First-principles data

Formula  Case  Functional  Result
gaseous Ta(NMe2)5  name: pentakis(dimethylamido)tantalum (PDMAT)  ωB97X-D3(BJ)  Hirshfeld charge on the Ta atom 0.73 e; least positive Hirshfeld charge on one dimethylamido ligand -0.16 e; most positive Hirshfeld charge on one dimethylamido ligand -0.11 e
gaseous TaF4(SMe)  name: tetrafluoro(methanethiolato)tantalum  ωB97X-D3(BJ)  Hirshfeld charge on the Ta atom 0.88 e; least positive Hirshfeld charge on one F atom -0.22 e; most positive Hirshfeld charge on one F atom -0.21 e; Hirshfeld charge on the methanethiolato ligand -0.03 e
gaseous TaBr5  name: tantalum pentabromide  ωB97X-D3(BJ)  Hirshfeld charge on the Ta atom 0.48 e; least positive Hirshfeld charge on one Br atom -0.14 e; most positive Hirshfeld charge on one Br atom -0.07 e
gaseous TaF5(NCMe)⁻  doublet, anion of: (acetonitrile)pentafluorotantalum  ωB97X-D3(BJ)  Hirshfeld charge on the Ta atom 0.76 e; least positive Hirshfeld charge on one F atom -0.30 e; most positive Hirshfeld charge on one F atom -0.28 e; Hirshfeld charge on the acetonitrile ligand -0.31 e; Hirshfeld spin population on the Ta atom 0.12; lowest Hirshfeld spin population on one F atom 0.00
gaseous TaS⁻  triplet, anion of: tantalum monosulfide  ωB97X-D3(BJ)  Hirshfeld charge on the Ta atom -0.43 e; Hirshfeld charge on the S atom -0.57 e; Hirshfeld spin population on the Ta atom 2.04; Hirshfeld spin population on the S atom -0.04
gaseous TaCl5(SMe2)⁻  doublet, anion of: pentachloro(dimethyl sulfide)tantalum  ωB97X-D3(BJ)  Hirshfeld charge on the Ta atom 0.35 e; least positive Hirshfeld charge on one Cl atom -0.33 e; most positive Hirshfeld charge on one Cl atom -0.25 e; Hirshfeld charge on the dimethyl sulfide ligand 0.10 e; Hirshfeld spin population on the Ta atom 0.75; lowest Hirshfeld spin population on one Cl atom 0.00
gaseous TaI5⁻  doublet, anion of: tantalum pentaiodide  ωB97X-D3(BJ)  Hirshfeld charge on the Ta atom 0.23 e; least positive Hirshfeld charge on one I atom -0.31 e; most positive Hirshfeld charge on one I atom -0.18 e; Hirshfeld spin population on the Ta atom 0.79; lowest Hirshfeld spin population on one I atom 0.00; highest Hirshfeld spin population on one I atom 0.07
gaseous Ta(NtBu)Br3⁺  doublet, cation of: tribromo(tert-butylimido)tantalum  ωB97X-D3(BJ)  Hirshfeld charge on the Ta atom 0.63 e; Hirshfeld charge on the tert-butylimido ligand 0.26 e; least positive Hirshfeld charge on one Br atom 0.02 e; most positive Hirshfeld charge on one Br atom 0.07 e; Hirshfeld spin population on the Ta atom 0.09; Hirshfeld spin population on the tert-butylimido ligand 0.80
gaseous TaO(OH)3  name: trihydroxooxotantalum  ωB97X-D3(BJ)  Hirshfeld charge on the Ta atom 0.89 e; Hirshfeld charge on the lone O on the central Ta -0.43 e; Hirshfeld charge on each hydroxo ligand -0.15 e
gaseous Ta(NH2)2⁻  triplet, anion of: diamidotantalum  ωB97X-D3(BJ)  Hirshfeld charge on the Ta atom -0.38 e; Hirshfeld charge on each amido ligand -0.31 e; Hirshfeld spin population on the Ta atom 2.00; Hirshfeld spin population on each amido ligand 0.00